First-principles data

Formula  Case  Method  Remark  Result
amorphous mixed oxide of indium, gallium and zinc in the atomic proportions 1:3:2  11 non-hydroxyl O atoms (those within 4 Å of the defect) at interstitial H (charge -1; as a hydroxyl; nearest metals Zn at 2.7 Å, Ga at 2.7 Å, Ga at 2.9 Å, In at 2.9 Å and Ga at 3.2 Å)  r²SCAN  not checked against measurements; a learned potential made the glass; metals trap two of the electrons, and in HSE06 such forms are almost never as stable as charge +1; without the cell's charged background, about 0.2 eV higher per unit of positive charge  mean initial-state chemical shift in O 1s binding energy with respect to the same sites in the defect-free host -0.02 eV
amorphous mixed oxide of indium, gallium and zinc in the atomic proportions 3:2:1  12 non-hydroxyl O atoms (those within 4 Å of the defect) at interstitial H (charge -1; as a hydroxyl; nearest metals In at 2.6 Å, In at 2.6 Å, Ga at 2.7 Å, In at 2.7 Å and Ga at 3.0 Å)  r²SCAN  not checked against measurements; a learned potential made the glass; it may ionize in a larger cell; metals trap two of the electrons, and in HSE06 such forms are almost never as stable as charge +1; without the cell's charged background, about 0.2 eV higher per unit of positive charge  mean initial-state chemical shift in O 1s binding energy with respect to the same sites in the defect-free host -0.02 eV
a-InGaO (In:Ga = 3:1)  108 O atoms, quenched structure 8, no defects  r²SCAN  not checked against measurements; a learned potential made the glass  average initial-state O 1s binding energy shift of the 25 atoms bonded to 2 In and 1 Ga, relative to the average over all O atoms -0.08 eV; average initial-state O 1s binding energy shift of the 7 atoms bonded to 2 In and 2 Ga, relative to the average over all O atoms -0.08 eV; mean O 1s core-level binding-energy shift in the initial-state approximation for the 14 sites bonded to 3 In, with respect to the mean of all O sites -0.28 eV; average initial-state O 1s binding energy shift of the 32 atoms bonded to 3 In and 1 Ga, relative to the average over all O atoms 0.17 eV; mean O 1s core-level binding-energy shift in the initial-state approximation for the 24 sites bonded to 4 In, with respect to the mean of all O sites 0.07 eV; average initial-state O 1s binding energy shift of the 4 atoms bonded to 1 In and 2 Ga, relative to the average over all O atoms 0.04 eV
InGaZnO₄ quenched into the amorphous state at 3 K ps⁻¹  10 O atoms (those within 4 Å of the defect) at an O vacancy (charge +2; the missing O was bonded to 2 In, 1 Ga and 1 Zn; nearest metals Zn at 2.3 Å, Ga at 2.3 Å, In at 2.4 Å, In at 2.4 Å and Zn at 3.7 Å)  r²SCAN  not checked against measurements; a learned potential made the glass; without the cell's charged background, about 0.2 eV higher per unit of positive charge  mean initial-state chemical shift in O 1s binding energy with respect to the same sites in the defect-free host 0.27 eV
a-GaZnO (Ga:Zn = 5:1)  14 O atoms (those within 4 Å of the defect) at an O vacancy (charge +2; the missing O was bonded to 4 Ga; nearest metals Ga at 2.0 Å, Ga at 2.1 Å, Ga at 2.3 Å, Ga at 2.4 Å and Ga at 3.6 Å)  r²SCAN  not checked against measurements; a learned potential made the glass; without the cell's charged background, about 0.2 eV higher per unit of positive charge  mean initial-state chemical shift in O 1s binding energy with respect to the same sites in the defect-free host 0.19 eV
amorphous mixed oxide of indium, gallium and zinc in the atomic proportions 1:2:1  10 non-hydroxyl O atoms (those within 4 Å of the defect) at interstitial H (charge +1; as a hydroxyl; nearest metals Ga at 2.5 Å, In at 2.7 Å, In at 3.0 Å, Zn at 3.0 Å and Ga at 3.1 Å)  r²SCAN  not checked against measurements; a learned potential made the glass; without the cell's charged background, about 0.2 eV higher per unit of positive charge  mean initial-state chemical shift in O 1s binding energy with respect to the same sites in the defect-free host 0.21 eV
a-InZnO (In:Zn = 5:1)  12 O atoms (those within 4 Å of the defect) at an O vacancy holding one H (charge +1; as H on metal; the missing O was bonded to 3 In; nearest metals In at 1.9 Å, In at 2.0 Å, In at 2.1 Å, Zn at 3.5 Å and In at 3.5 Å)  r²SCAN  not checked against measurements; a learned potential made the glass; without the cell's charged background, about 0.2 eV higher per unit of positive charge  mean initial-state chemical shift in O 1s binding energy with respect to the same sites in the defect-free host -0.12 eV
amorphous In-Ga-Zn oxide (In:Ga:Zn = 5:1:6)  12 non-hydroxyl O atoms (those within 4 Å of the defect) at interstitial H (charge +1; as a hydroxyl; nearest metals In at 2.5 Å, In at 2.6 Å, In at 2.7 Å, Ga at 2.7 Å and Zn at 3.0 Å)  r²SCAN  not checked against measurements; a learned potential made the glass; without the cell's charged background, about 0.2 eV higher per unit of positive charge  mean initial-state chemical shift in O 1s binding energy with respect to the same sites in the defect-free host -0.01 eV
amorphous Ga-Zn oxide (Ga:Zn = 2:1)  12 non-hydroxyl O atoms (those within 4 Å of the defect) at interstitial H (charge -1; as a hydroxyl; nearest metals Zn at 2.3 Å, Ga at 2.4 Å, Zn at 2.9 Å, Ga at 2.9 Å and Ga at 3.1 Å)  r²SCAN  not checked against measurements; a learned potential made the glass; metals trap two of the electrons; includes a lasting rearrangement of the glass; without the cell's charged background, about 0.2 eV higher per unit of positive charge  mean initial-state chemical shift in O 1s binding energy with respect to the same sites in the defect-free host -0.37 eV
amorphous mixed oxide of indium, gallium and zinc in the atomic proportions 2:1:3  10 non-hydroxyl O atoms (those within 4 Å of the defect) at interstitial H (charge -1; as a hydroxyl; nearest metals In at 2.3 Å, In at 2.5 Å, Zn at 2.5 Å, Zn at 2.6 Å and Zn at 2.7 Å)  r²SCAN  not checked against measurements; a learned potential made the glass; metals trap two of the electrons, and in HSE06 such forms are almost never as stable as charge +1; without the cell's charged background, about 0.2 eV higher per unit of positive charge  mean initial-state chemical shift in O 1s binding energy with respect to the same sites in the defect-free host -0.22 eV
amorphous mixed oxide of indium, gallium and zinc in the atomic proportions 5:1:3  11 O atoms (those within 4 Å of the defect) at an O vacancy (charge +2; the missing O was bonded to 2 In and 2 Zn; nearest metals In at 2.1 Å, Zn at 2.4 Å, In at 2.6 Å, Zn at 2.8 Å and Zn at 2.8 Å)  r²SCAN  not checked against measurements; a learned potential made the glass; includes a lasting rearrangement of the glass; without the cell's charged background, about 0.2 eV higher per unit of positive charge  mean initial-state chemical shift in O 1s binding energy with respect to the same sites in the defect-free host 0.12 eV
amorphous mixed oxide of indium, gallium and zinc in the atomic proportions 4:1:1  12 O atoms (those within 4 Å of the defect) at interstitial H (charge -1; as H on metal; nearest metals In at 1.8 Å, Zn at 2.0 Å, In at 2.6 Å, Ga at 3.0 Å and Ga at 3.2 Å)  r²SCAN  not checked against measurements; a learned potential made the glass; usually not the lowest form at this charge; without the cell's charged background, about 0.2 eV higher per unit of positive charge  mean initial-state chemical shift in O 1s binding energy with respect to the same sites in the defect-free host 0.04 eV